DFT results

SiO₂(101) (α-cristobalite, 4.9 single silanols/nm²), band of the bend of OH bonded to Si (mixed with the Si-O stretch of OH bonded to Si; motion of the slab's own bonds; the lower in wavenumber of 2 such; 4 modes per cell) at the reacting site before the step O-MoOCl3* + H2O → O-MoOCl2(OH)* + HCl (earlier: MoOCl4 binds at O-H and loses Cl as HCl), 1.6 nm² cell
functional: r2SCAN+rVV10
remark: such values missed their lab check in r2SCAN+rVV10
intensity-weighted ⟨ν̃_harm⟩: 888 cm-1

trigonal NbLiO₃, Fe substitutional on Li (Fe_Li)
functional: r2SCAN with HSE06 band edges
remark: less sure for a partly filled d or f shell; the host's gap is unsure; this method missed its lab check
(+2/+4) level relative to the valence band maximum: 1.53 eV
(+2/+4) level's depth below the conduction band minimum: 3.50 eV
(+1/+2) level relative to the valence band maximum: 3.32 eV
(+1/+2) level's depth below the conduction band minimum: 1.71 eV

amorphous indium gallium zinc oxide with an atomic ratio of In:Ga:Zn = 1:1:2, 22 O atoms (those within 4 Å of the defect) at an O vacancy with one H 4.8 Å away (charge -1; as H on metal; the missing O was bonded to 1 In and 2 Zn; the metals nearest to the vacant site are In at 1.4 Å, Zn at 2.0 Å, Zn at 2.5 Å, Zn at 3.1 Å and Zn at 3.3 Å)
functional: r2SCAN
remark: not checked against measurements; a learned potential made the glass; metals trap two of the electrons, and in HSE06 such forms are almost never as stable as charge +1; without the cell's charged background, about 0.2 eV higher per unit of positive charge
average O 1s XPS binding-energy shift (initial-state approximation, referenced to the same atoms without the defect): -0.15 eV

NH* + * → H* + N* on Ir(100), with * a surface site
functional: optB88-vdW//rev-vdW-DF2
remark: the same calculation in rev-vdW-DF2 missed its lab check
intrinsic activation energy of the surface step, from the adsorbed reactant: 1.16 eV

ZrO₂(1̄11) (monoclinic, clean surface), S atom (bonded to 6 F) of intact adsorbed SF6, coverage 0.75 per nm²
functional: r2SCAN on r2SCAN+rVV10 geometries
remark: less sure, as electrons probably drifted into a level that the hole pulls down
q_Bader(S) with the core hole (hole charge included): 2.97 e
Bader electrons gained by the adsorbate upon core-hole creation (overestimates the charge transfer): 0.55

the asymmetric 48.9° grain boundary (1 -4 0)/(-10 -2 7) (Σ51) in fluorite PtAl2
functional: PBEsol + SOC + Landauer transport
remark: the same calculation in r2SCAN missed its lab check on pure metals' clean boundaries
AR: 1.10 fΩ m²
⟨R⟩ for electrons impinging from the (1 4̄ 0) grain: 48.8 %
⟨R⟩ for electrons impinging from the (1̄0 2̄ 7) grain: 48.6 %
areal Landauer conductance: 0.4435 ×10¹⁵ S/m²

4H-SiC [P63mc], Be on Si's site next to interstitial H, in its lowest form at each charge
functional: HSE06
remark: not checked against measurements
defect relaxation volume in charge state -1 at EF = E_VBM: 2.8 Å^3
relaxation volume for q = -1, EF at the CBM: 2.4 Å^3
rate of change of the formation energy with equibiaxial tensile strain in (001), charge -1, Fermi level at the top of the valence band: 39 meV/%
strain derivative of the defect formation energy under uniaxial tension along [100], charge state -1, Fermi level at the VBM: 16 meV/%

amorphous indium gallium zinc oxide with an atomic ratio of In:Ga:Zn = 5:1:6, In atom (with a share of the trapped electrons; neighbours O at 2.09, 2.09, 2.20 and 2.47 Å; nearest metal Zn at 2.66 Å; 1.92 Å from the defect) at an O vacancy holding one H (charge -1; as H on metal; the missing O was bonded to 2 In and 2 Zn; nearest metals Zn at 1.8 Å, In at 1.9 Å, In at 1.9 Å, Zn at 2.5 Å and Zn at 3.1 Å)
functional: LAK ΔSCF on r2SCAN geometries
remark: not checked against measurements; a learned potential made the glass; the structure isn't a minimum in HSE06; metals trap two of the electrons, and in HSE06 such forms are almost never as stable as charge +1; without the cell's charged background, about 0.2 eV higher per unit of positive charge
ΔBE(In 3d) relative to the In mean in the defect-free film: 0.05 eV

Re [P6₃/mmc], substitutional Cr impurity (Cr_Re)
functional: RPBE on r2SCAN geometries
remark: not checked against measurements
heat of solution of Cr from bulk chromium: 0.62 eV

alpha-Al2O3 [R-3c], Pd on Al's site, charge -2, spin 1/2, about C1 symmetry, nucleus: O with 3 Al at 1.77 to 1.86 Å and 1 Pd at 2.10 Å, 2.1 Å from the atom with the most spin
functional: PBEsol on HSE06 geometries
isotropic part of the ¹⁷O hyperfine tensor: -14.7 MHz
¹⁷O anisotropic hfi parameter (A∥ − a)/2: -6.69 MHz
∫(ρ↑ − ρ↓) dV over the atom's Voronoi cell: 0.037 electrons

alpha-Ge, substitutional Au impurity (Au_Ge), at the measured lattice, charge -1, atom: Ge with 3 Ge at 2.41 to 2.47 Å and 1 Au at 2.45 Å, 2.5 Å from the defect
functional: r2SCAN ΔSCF
remark: such values missed their lab check; the ground state's spin is unsure; one k-point can split like atoms by about 0.3 eV
initial-state Ge 2p binding-energy shift with respect to the pristine crystal: -0.26 eV

non-crystalline Ga-Zn oxide of metal composition Ga:Zn = 5:1, Ga atom (bonded to 5 O at 1.88 to 2.04 Å), defect-free, quenched sample 5
functional: HSE06 on r2SCAN geometries
remark: such values missed their lab check; a learned potential made the glass
⁷¹Ga QCC (C_Q): 14.3 MHz

HfO₂ [Pca2₁], Sr–Sr defect pair (Sr_Hf–Sr_Hf), charge -1, spin 1/2, about C1 symmetry
functional: PBEsol on HSE06 geometries
remark: the electron may be partly the host's own
integrated spin density summed over all Hf sites: -0.01 electrons
integrated spin density summed over all O sites: 0.98 electrons
integrated spin density summed over all Sr sites: 0.02 electrons

amorphous indium gallium zinc oxide with an atomic ratio of In:Ga:Zn = 3:2:1, Ga atom (bonded to 5 O; 2.93 Å from the defect) at interstitial H (charge +1; as a hydroxyl; nearest metals Ga at 2.5 Å, In at 2.6 Å, Ga at 2.6 Å, In at 2.7 Å and In at 2.8 Å)
functional: r2SCAN
remark: not checked against measurements; a learned potential made the glass; without the cell's charged background, about 0.2 eV higher per unit of positive charge; with the core hole its sign may differ
initial-state chemical shift of the Ga 1s binding energy from its mean in the defect-free film: -0.08 eV
Ga 1s binding energy shift in the initial-state approximation, relative to the same atom without the defect: -0.06 eV

(111) face of silicon with every top atom singly terminated by hydrogen and a subsequent HCl loading of 5.2 nm⁻², recoil ejection of H from the surface, kick along the outward normal to the H atom, which has 1 H-Si bond to the surface and lies 2.27 Å below the highest atom, 1.15 nm² cell at 0 K
functional: r2SCAN molecular dynamics
remark: this method missed its lab check on differences between elements' cohesive energies; from the kinematics of one elastic head-on hit from behind, so not a sputtering threshold
incident He ion energy Ei at which T_max reaches the recoil threshold: 6.43 eV
incident Ne ion energy Ei at which T_max reaches the recoil threshold: 22.8 eV
incident Ar ion energy Ei at which T_max reaches the recoil threshold: 43.0 eV
incident Kr ion energy Ei at which T_max reaches the recoil threshold: 88.0 eV
incident Xe ion energy Ei at which T_max reaches the recoil threshold: 137 eV
knock-on threshold (incident electron energy): 1.90 keV

amorphous indium gallium zinc oxide with an atomic ratio of In:Ga:Zn = 4:1:1, O atom (neighbours In at 2.16 Å (which has 6 O), In at 2.16 Å (6 O), In at 2.23 Å (6 O), In at 2.24 Å (6 O)), defect-free, quenched sample 7, 1 eV broadening, energy scale calibrated to ZnO's measured peak
functional: LAK with a full core hole on r2SCAN geometries
remark: such values missed their lab check; a learned potential made the glass
X-ray absorption onset E_onset at the O K edge (0.25 Mb criterion): 531.76 eV
center of mass of the O K-edge XAS spectrum between 528 and 548 eV: 538.06 eV
position of the 1st of 2 absorption peaks at the O K edge: 533.2 eV
O K-edge photoabsorption peak location (no. 2 of 2): 538.0 eV

non-crystalline In-Ga oxide of metal composition In:Ga = 1:2, Ga atom (bonded to 4 O; to 5 O without the defect; 2.27 Å from the defect) at an O vacancy (charge +2; the missing O was bonded to 1 In and 3 Ga; nearest metals Ga at 1.8 Å, Ga at 2.3 Å, In at 2.8 Å, Ga at 3.2 Å and Ga at 3.5 Å)
functional: HSE06 on r2SCAN geometries
remark: such values missed their lab check; a learned potential made the glass; the sign means little, as η is near 1
⁷¹Ga QCC (C_Q): -24.7 MHz

one NO molecule on free-standing monolayer h-BN with a ten-atom hole (two fused rings) whose 8 rim atoms each carry one H, the relaxed defect's two sides differ, and one is called the upper
functional: RPBE-D3(0) on r2SCAN+rVV10 geometries
remark: r2SCAN+rVV10 missed its lab check on the few such cases measured
adsorption energy (in its physisorption well on the way out below, negative if bound): -0.139 eV
adsorption energy (in its physisorption well on the upper side on the way in, negative if bound): -0.159 eV

an O vacancy with added 2 H near the interface of Al2O3 on Ga-terminated GaAs(001), 0.1 Å into the amorphous Al2O3 from interface 1, the upper cation-terminated (001) face of GaAs against Al2O3
functional: HISS
remark: one site in one model; the passivant doesn't stay bonded at the defect; includes a wider rearrangement of the stack; the same calculation in HSE06 missed its lab check
Et − Ev (+4/+2), GaAs: 0.52 eV

Nb₃B₄ [Immm]
functional: RPBE + Boltzmann transport
remark: the same calculation in r2SCAN missed its lab check
electrical resistivity due to phonon scattering at 673 K, current along a: 23.2 μΩ cm
phonon-limited electrical resistivity along b at 673 K: 30.1 μΩ cm
ρph along the c axis at 673 K: 32.8 μΩ cm
average electrical resistivity over crystal directions at 673 K, phonon scattering only: 28.1 μΩ cm

otherwise H-saturated diamond(001)-2×1 slab, reaction C2H4(g) → C2H4* (addition to dangling bonds; one C atom bonds to each site) at the two atoms of one dimer (bare C and bare C), 1.01 nm² cell
functional: transition-state theory on rev-vdW-DF2//r2SCAN+rVV10
remark: r2SCAN+rVV10 missed its lab check on barriers
log10(rate/s⁻¹) per free site from the gas at 1 Torr, 700 °C: -5.6
log10(rate/s⁻¹) per free site from the gas at 1 Torr, 900 °C: -4.3
log10(rate/s⁻¹) per free site from the gas at 1 Torr, 1100 °C: -3.3

non-crystalline In-Zn oxide of metal composition In:Zn = 5:1, O atom (bonded to 3 In and 1 Zn; 2.94 Å from the defect) at interstitial H (charge +1; as a hydroxyl; nearest metals Zn at 2.3 Å, Zn at 2.3 Å, In at 2.5 Å, In at 2.6 Å and In at 2.7 Å)
functional: r2SCAN
remark: not checked against measurements; a learned potential made the glass; without the cell's charged background, about 0.2 eV higher per unit of positive charge; with the core hole its sign may differ
initial-state chemical shift of the O 1s binding energy from its mean in the defect-free film: -0.12 eV
O 1s binding energy shift in the initial-state approximation, relative to the same atom without the defect: 0.11 eV

non-crystalline Ga-Zn oxide of metal composition Ga:Zn = 1:5, O atom (bonded to 1 Ga and 2 Zn; 3.14 Å from the defect) at an O vacancy holding one H (charge -1; as H on metal; the missing O was bonded to 4 Zn; nearest metals Zn at 1.9 Å, Zn at 2.0 Å, Zn at 2.1 Å, Zn at 2.2 Å and Zn at 3.4 Å)
functional: HSE06 on r2SCAN geometries
remark: such values missed their lab check; a learned potential made the glass; it may ionize in a larger cell; metals trap two of the electrons, and in HSE06 such forms are almost never as stable as charge +1
¹⁷O quadrupole coupling constant (C_Q): 3.64 MHz

hexagonal GaN, Fe at an interstitial site (Feᵢ), net spin 4 μB at charge +2 and 3 μB at charge +1
functional: HISS
remark: such values missed their lab check
Eem^vert (e⁻ capture, initial q = +2): 1.18 eV
E_opt (vertical), electron photoionization to the conduction band from charge +1: 2.61 eV
Eem^vert (h⁺ capture, initial q = +1): 1.45 eV
optical ionization energy (vertical) for hole detrapping from charge +2: 2.88 eV